Simulation summary

DFT (r2SCAN) predicts that the (213) surface of BeSiSb2 in I-42d (remark: may be polar) has a surface energy of 0.94 J m⁻².
DFT (r2SCAN) gives a (110) slab of Zn₄Sn₂O₇(O₃) in Imm2, no. 44 (remark: may be polar) a surface energy of 0.76 J m⁻².